At the DD-PBE0 on HSE06 geometries level, C replacing Al (C$_\text{Al}$) in AlN (charge -2, spin 1/2, about Cs symmetry, nucleus: Al with 4 N at 1.88 to 1.95 Å, 3.15 Å from the atom with the most spin, mean of 2 alike) (remark: this charge is never the stable one) shows an e²qQ/h of ²⁷Al of -3.67 MHz and a local spin population from Voronoi analysis of 0.013 electrons.

At the PBEsol on HSE06 geometries level, a H–vacancy defect pair (H$_\text{i}$–V$_\text{O}$) in α-Al$_2$O$_3$ (R$\bar{3}$c) (charge 0, spin 1/2, about C1 symmetry, nucleus: Al with 1 H at 1.81 Å and 5 O at 1.85 to 2.04 Å, 3.6 Å from the atom with the most spin) (remark: this charge is never the stable one) shows an e²qQ/h of ²⁷Al of 4.11 MHz and a local spin population from Voronoi analysis of 0.014 electrons.